Computed values

1. amorphous SiO2 with 4.1 Si-CH3 per nm², etch step (*O)3Si(CH3) + H2O(g) → (*O)2Si(CH3)(OH) + *OH (H2O breaking the Si-O back bond), at the Si that starts bonded to O at 1.62, O at 1.64, O at 1.67 and C at 1.85 Å, whose 1.62 Å bond breaks, 1.45 nm² cell: r2SCAN+rVV10 (remark: one patch of a glass that a learned potential made; one site of one small amorphous model; charges from the smooth valence density) Bader charge of the reacting Si atom at the transition state 3.10 e, Bader charge of the reacting H atom at the transition state 0.67 e
2. β-Si3N4(0001) substrate with reactive-site densities of 6.0 NH2/nm² and 6.0 NH/nm², reaction N-SiH2(NEt2)* + NH3 → N-SiH2(NH2)* + HNEt2 (co-reactant's ligand exchange; following N-H* + SiH2(NEt2)2 → N-SiH2(NEt2)* + HNEt2; the grafted Si is bonded to one NH of the surface), surface cell area 1.50 nm²: r2SCAN+rVV10 Bader charge of the reacting Si atom at the transition state 3.00 e, Bader charge of the reacting H atom at the transition state 0.50 e
3. 4H-SiC(0001) with all other sites capped by H, reaction H(g) + F* → HF(g) (abstraction by a radical) at a surface Si atom, H* on an Si next to the site, 0.98 nm² cell: r2SCAN+rVV10 Bader charge of the reacting Si atom at the transition state 2.85 e, Bader charge of the reacting F atom at the transition state -0.84 e, Bader charge of the reacting H atom at the transition state 0.46 e